Computed values

optB88-vdW run on Hf1 Ti2 Zn3 (P4/mmm), neutral Zn on the Ti site, 24 atoms/cell finished: computed E_LUMO − E_HOMO = 0.000 eV